Computed values

We ran r2SCAN on HSE06 geometries on Co on Ti's site in tetragonal SrTiO3 [I4/mcm] (charge 0, spin 1/2, about C1 symmetry, nucleus: O with 1 Ti at 1.92 Å, 1 Co at 1.94 Å and 4 Sr at 2.67 to 2.78 Å, 1.94 Å from the atom with the most spin) (remark: some of the distortion may be the host's own; in a test radical the isotropic part was over 25% off the all-electron value) and found that its Fermi contact hyperfine coupling a_iso of ¹⁷O is -2.67 MHz and its uniaxial hyperfine constant b of the oxygen-17 nucleus (A∥ = a + 2b) is -4.32 MHz.